DFT results

crystal & space group & method & remark & formation energy per atom [eV per atom] & observed \\
\hline
Cd3Sn5O8 & Fmm2 & MACE-MPA-0 (machine-learned potential) & doubtful: it includes the strain energy of another functional's geometry & -1.2 & - \\
BaCuP & P63/mmc & DFT-r2SCAN & doubtful: it includes the strain energy of another functional's geometry & -0.9 & - \\
GeSi3C3Sn & No. 156 & WC & doubtful: it includes the strain energy of another functional's geometry & 0.4 & - \\
In4NP2As & No. 160 & MACE-MPA-0 (machine-learned potential) & - & 0.0 & - \\
Al3Ni2 & No. 166 & DFT-PBE & - & -0.1 & Al3Ni2 (hexagonal, P-3m1): formation enthalpy = -282.4 kJ/mol (298 K) \\
Sn2HfGeP4 & No. 8 & DFT (LDA) & - & 0.0 & - \\
rock-salt HfN & - & SevenNet-0 (machine-learned potential) & - & -1.8 & formation enthalpy = -88.2 kcal/mol (B1, 298 K) \\
KBS2 & No. 160 & PET-OMat-S (machine-learned potential) & - & -0.2 & - \\
HfTiZr2S8 & No. 12 & rSCAN & doubtful: it includes the strain energy of another functional's geometry & -1.7 & - \\
CdBeSSe & R3m & PET-OMat-S (machine-learned potential) & - & -0.6 & - \\
WTi3Si4 & No. 25 & DFT-PBEsol & - & -0.5 & - \\
Ir2Ni2GeSi & No. 187 & DFT-PBE & - & -0.3 & - \\
Ti2CoCu & No. 123 & revPBE & doubtful: it includes the strain energy of another functional's geometry & -0.2 & - \\
IrNiGe2 & No. 11 & r²SCAN+rVV10 & doubtful: it includes the strain energy of another functional's geometry & -0.3 & - \\
BaPd2CTe & P4mm & DFT-PBE & doubtful: it includes the strain energy of another functional's geometry & -0.1 & - \\
LiCu7O4 & No. 12 & PBE+D4 & doubtful: it includes the strain energy of another functional's geometry & -0.5 & - \\